DFT results

| Compound | System | Theory | Remark | Quadrupole coupling C_Q of ¹⁷O [MHz] |
|---|---|---|---|---|
| amorphous In-Ga-Zn-O (In:Ga:Zn = 1:3:2) | O atom (bonded to 2 In and 1 Zn; 3.56 Å from the defect) at an O vacancy holding two H (charge 0; as two H on metals; the missing O was bonded to 2 In and 1 Ga; nearest metals In at 1.8 Å, Ga at 1.8 Å, In at 2.3 Å, Ga at 3.1 Å and Ga at 3.2 Å) | HSE06 on r²SCAN geometries | such values missed their lab check; a learned potential made the glass | 6.41 |